Simulation summary

With RPBE, we obtain for O diffusion along the coincidence interface of Cu(111) with bcc Ta(110) (matched at 14:10 surface cells, rotated by 10.2°, Ta strained by 3.1% and -2.7%) (remark: the same calculation in r2SCAN missed its lab check; an idealized interface) an oxygen interstitial migration energy in the [-101] direction of 1.53 eV and an oxygen interstitial migration energy in the [1-21] direction of 1.53 eV.

Calculations on intergranular oxygen diffusion along the Σ3(112)[1-10] symmetrical tilt boundary in fcc rhodium with r2SCAN (remark: this method missed its lab check) yield an oxygen interstitial migration energy in the [1-10] direction of 0.57 eV and an oxygen interstitial migration energy in the [11-1] direction of 1.52 eV.

Calculations on diffusive transport of oxygen along the Cu(111)/TiN(111) coincidence interface (TiN terminated by N) (matched at 4:3 surface cells, rotated by 30°, TiN strained by -2.4% and -2.4%) with RPBE (remark: the same calculation in r2SCAN missed its lab check; an idealized interface) yield an oxygen interstitial migration energy in the [-101] direction of 0.40 eV and an oxygen interstitial migration energy in the [1-21] direction of 0.40 eV.

Calculations on O diffusion along the coincidence interface of Mo(110) with Ti-terminated TiN(111) (matched at 14:13 surface cells, rotated by 0.8°, TiN strained by 0.2% and -2.7%) with RPBE (remark: the same calculation in r2SCAN missed its lab check; an idealized interface) yield an oxygen interstitial migration energy in the [-111] direction of 1.55 eV and an oxygen interstitial migration energy in the [1-12] direction of 1.55 eV.

Calculations on intergranular oxygen diffusion along the Σ3(111)[1-10] symmetrical tilt boundary in fcc aluminum with RPBE (remark: the same calculation in r2SCAN missed its lab check) yield an oxygen interstitial migration energy in the [1-10] direction of 0.76 eV and an oxygen interstitial migration energy in the [11-2] direction of 0.76 eV.